Calculated properties

crystal & functional & shortest bond from adsorbate C to surface Mo [Å] & shortest bond from adsorbate H to surface Mo [Å] & shortest bond from adsorbate O to surface Mo [Å] & longest C-H bond length within the adsorbate [Å] & C-C bond length within the adsorbate [Å] & C-O bond length within the adsorbate [Å] \\
\hline
CH3CHO adsorbed on Mo(110) & rev-vdW-DF2 & 2.32 & 1.98 & 2.08 & 1.17 & 1.52 & 1.44 \\